Simulation summary

r2SCAN gives Sc₅Pd₄In (P4/mmm, No. 123) an ε′(633 nm) of -4.0 and an imaginary dielectric function ε2(633 nm) of 9.5.
r2SCAN predicts that SrAu5Ga2 (Immm) has an ε′(633 nm) of -13 and an imaginary dielectric function ε2(633 nm) of 18.
r2SCAN gives ThRu₃Si₂ (P6/mmm, No. 191) an ε′(633 nm) of 7.5 and an imaginary dielectric function ε2(633 nm) of 15.
r2SCAN predicts that Sc₂Ni₂Sn₃ (Cmcm, No. 63) has an ε′(633 nm) of 2.9 and an imaginary dielectric function ε2(633 nm) of 18.
r2SCAN gives CaYPd₅Ge₂ (P4/mmm, No. 123) an ε′(633 nm) of -10 and an imaginary dielectric function ε2(633 nm) of 15.
r²SCAN+rVV10 gives Y₈Te₄Se₃S (R-3m, No. 166) an ε′(633 nm) of -3.1 and an imaginary dielectric function ε2(633 nm) of 9.9.
r2SCAN gives Pd₂Cu₅Al (Pbam, No. 55) an ε′(633 nm) of -11 and an imaginary dielectric function ε2(633 nm) of 12.
r2SCAN predicts that BaZn₂In₂ (P4/nmm, No. 129) has an ε′(633 nm) of -4.1 and an imaginary dielectric function ε2(633 nm) of 18.